Computed values

hexagonal Ti$_{3}$Ni$_{3}$GeSi$_{2}$ (space group No. 189) | DFT-r2SCAN | resistivity times mean free path along worst axis 32.2 ×10⁻¹⁶ Ω m²
orthorhombic LaSnSb$_{2}$ (space group No. 20) | r2SCAN+rVV10 | resistivity times mean free path along worst axis 73.6 ×10⁻¹⁶ Ω m²
orthorhombic Bi$_{3}$SiS$_{6}$ (space group No. 36) | r2SCAN+rVV10 | resistivity times mean free path along worst axis 60.2 ×10⁻¹⁶ Ω m²
Y3Au2In3 (space group P-62m) | DFT-r2SCAN | resistivity times mean free path along worst axis 28.2 ×10⁻¹⁶ Ω m²
monoclinic Ca$_{8}$PtAg$_{2}$ (space group No. 12) | DFT-r2SCAN | resistivity times mean free path along worst axis 22.5 ×10⁻¹⁶ Ω m²
monoclinic Mg$_{3}$PdGa$_{3}$ (space group No. 12) | DFT-r2SCAN | resistivity times mean free path along worst axis 29.4 ×10⁻¹⁶ Ω m²
EuRuTeO6 (space group P-31c) | DFT-r2SCAN | resistivity times mean free path along worst axis 109 ×10⁻¹⁶ Ω m² | spin polarisation of current 100 %
rhombohedral La$_{2}$Rh$_{3}$Si (space group No. 166) | DFT-r2SCAN | resistivity times mean free path along worst axis 16.7 ×10⁻¹⁶ Ω m²
SrIrSn3 (space group I4mm) | DFT-r2SCAN | resistivity times mean free path along worst axis 29.9 ×10⁻¹⁶ Ω m²
orthorhombic Cu$_{2}$AuZn$_{3}$ (space group No. 65) | DFT-r2SCAN | resistivity times mean free path along worst axis 8.86 ×10⁻¹⁶ Ω m²
orthorhombic Rh$_{5}$In$_{3}$ (space group No. 65) | DFT-r2SCAN | resistivity times mean free path along worst axis 16.1 ×10⁻¹⁶ Ω m²
LaYIr2Al (space group Imm2) | DFT-r2SCAN | resistivity times mean free path along worst axis 46.6 ×10⁻¹⁶ Ω m²
orthorhombic La$_{3}$Cu$_{3}$Zn (space group No. 63) | DFT-r2SCAN | resistivity times mean free path along worst axis 21.4 ×10⁻¹⁶ Ω m²
tetragonal Y$_{2}$Pt$_{2}$Bi (space group No. 127) | DFT-r2SCAN | resistivity times mean free path along worst axis 22.8 ×10⁻¹⁶ Ω m²
Mg2Au4ZnAl (space group R-3m) | DFT-r2SCAN | resistivity times mean free path along worst axis 10.4 ×10⁻¹⁶ Ω m²
orthorhombic HfZr$_{2}$Ni$_{2}$AuZn$_{3}$ (space group No. 38) | DFT-r2SCAN | resistivity times mean free path along worst axis 31.2 ×10⁻¹⁶ Ω m²
Sc2NiPt3Ga2 (space group P3m1) | DFT-r2SCAN | resistivity times mean free path along worst axis 19.6 ×10⁻¹⁶ Ω m²
monoclinic Mg$_{2}$AgZnGa (space group No. 11) | DFT-r2SCAN | resistivity times mean free path along worst axis 21.1 ×10⁻¹⁶ Ω m²
monoclinic CoRhTe$_{4}$ (space group No. 14) | DFT-r2SCAN | resistivity times mean free path along worst axis 98.2 ×10⁻¹⁶ Ω m² | spin polarisation of current 46 %
hexagonal Zr$_{3}$FeAl$_{3}$Sn$_{2}$ (space group No. 189) | DFT-r2SCAN | resistivity times mean free path along worst axis 95.3 ×10⁻¹⁶ Ω m²
hexagonal Y$_{3}$IrPd$_{2}$Al$_{3}$ (space group No. 189) | DFT-r2SCAN | resistivity times mean free path along worst axis 30.3 ×10⁻¹⁶ Ω m²
monoclinic CaRhZn$_{11}$ (space group No. 12) | DFT-r2SCAN | resistivity times mean free path along worst axis 16.7 ×10⁻¹⁶ Ω m²
tetragonal Pt$_{5}$AlSb (space group No. 123) | DFT-r2SCAN | resistivity times mean free path along worst axis 49.9 ×10⁻¹⁶ Ω m²
orthorhombic MgNiSi$_{2}$ (space group No. 63) | DFT-r2SCAN | resistivity times mean free path along worst axis 20.4 ×10⁻¹⁶ Ω m²
orthorhombic Ca$_{2}$Zn$_{3}$Si (space group No. 69) | DFT-r2SCAN | resistivity times mean free path along worst axis 21.4 ×10⁻¹⁶ Ω m²
Sn₄Rh₂Pr (space group Pnma, No. 62) | DFT-r2SCAN | resistivity times mean free path along worst axis 83.5 ×10⁻¹⁶ Ω m²
monoclinic TiFeP (space group No. 11) | DFT-r2SCAN | resistivity times mean free path along worst axis 39.4 ×10⁻¹⁶ Ω m² | spin polarisation of current -14 %
monoclinic La$_{3}$Ir$_{2}$Si$_{4}$ (space group No. 12) | DFT-r2SCAN | resistivity times mean free path along worst axis 33.9 ×10⁻¹⁶ Ω m²
Mg3PtGa3 (space group C2/m) | DFT-r2SCAN | resistivity times mean free path along worst axis 28.1 ×10⁻¹⁶ Ω m²
orthorhombic VRuP (space group No. 62) | DFT-r2SCAN | resistivity times mean free path along worst axis 65.7 ×10⁻¹⁶ Ω m²
tetragonal Np$_{3}$Si$_{2}$ (space group No. 127) | DFT-r2SCAN | resistivity times mean free path along worst axis 27.4 ×10⁻¹⁶ Ω m² | spin polarisation of current -10 %
monoclinic La$_{12}$Co$_{5}$Rh (space group No. 12) | r2SCAN+rVV10 | resistivity times mean free path along worst axis 31.9 ×10⁻¹⁶ Ω m² | spin polarisation of current -5 %